At the r2SCAN+rVV10 level, a loss peak (mostly the Si-H stretch of SiH bonded to three Si) in the infrared difference spectrum (after less before, reacting groups only, field normal to the surface, 20 cm-1 line width) of the step Cl* + H* → HCl(g) (at the two atoms of one dimer (Si-Cl and Si-H)) on otherwise adsorbate-free Si(001)(2×1) (2.4 nm² cell) (remark: not checked against measurements; this method's intensities are noisy on Si and Ge, and weak ones by twofold or more; the product may have lower forms) shows a magnitude of the negative IR difference peak per cell, as the intensity of one line of equal height of 14 km/mol. According to r2SCAN+rVV10, a loss peak (mostly the Ge-H stretch of GeH bonded to three Ge) in the infrared difference spectrum (after less before, reacting groups only, field normal to the surface, 20 cm-1 line width) of the step O-H* + HfCl4 → O-HfCl3* + HCl on OH/H-terminated Ge(100)-(2×1) (one of each per dimer, all OH on the same side of the dimer row) (1.3 nm² cell) (remark: not checked against measurements; this method's intensities are noisy on Si and Ge, and weak ones by twofold or more; the product may have lower forms) has a magnitude of the negative IR difference peak per cell, as the intensity of one line of equal height of 68 km/mol. According to r2SCAN+rVV10, a loss peak (mostly the O-H stretch of weakly hydrogen-bonded OH bonded to Si; the higher in wavenumber of 2 such) in the infrared difference spectrum (after less before, reacting groups only, field normal to the surface, 20 cm-1 line width) of the step O-MoCl4* + H2O → O-MoCl3(OH)* + HCl (earlier: MoCl5 binds at O-H and loses Cl as HCl) on hydroxylated (101) face of α-cristobalite SiO2 with 4.9 OH nm⁻² present as single silanols (1.6 nm² cell) (remark: not checked against measurements; the product may have lower forms) has a magnitude of the negative IR difference peak per cell, as the intensity of one line of equal height of 9.3 km/mol. According to r2SCAN+rVV10, a loss peak (mostly the scissor of NH2 bonded to Si) in the infrared difference spectrum (after less before, reacting groups only, field normal to the surface, 20 cm-1 line width) of the step N-H* + Hf(OMe)4 → N-Hf(OMe)3* + MeOH on β-Si3N4(0001) with 6.0 NH2 and 6.0 NH per nm² (1.5 nm² cell) (remark: not checked against measurements; the product may have lower forms) has a magnitude of the negative IR difference peak per cell, as the intensity of one line of equal height of 90 km/mol. According to r2SCAN+rVV10, a loss peak (mostly the O-H stretch of OH bonded to two Al; the higher in wavenumber of 2 such) in the infrared difference spectrum (after less before, reacting groups only, field normal to the surface, 20 cm-1 line width) of the step O-H* + SiH3(NSi2H6) → O-SiH3* + disilazane on hydroxylated α-Al2O3(0001), with 15.3 bridging OH per nm² (1.4 nm² cell) (remark: not checked against measurements; the product may have lower forms) has a magnitude of the negative IR difference peak per cell, as the intensity of one line of equal height of 13 km/mol. At the r2SCAN+rVV10 level, a loss peak (mostly the O-H stretch of OH bonded to Hf) in the infrared difference spectrum (after less before, reacting groups only, field normal to the surface, 20 cm-1 line width) of the step O-H* + SiMe3(NMe2) → O-SiMe3* + HNMe2 on hydroxylated (-111) face of monoclinic-phase HfO2 with singly coordinated OH at 2.3 nm⁻² and bridging OH at 2.3 nm⁻² (1.3 nm² cell) (remark: not checked against measurements; the product may have lower forms) shows a magnitude of the negative IR difference peak per cell, as the intensity of one line of equal height of 13 km/mol.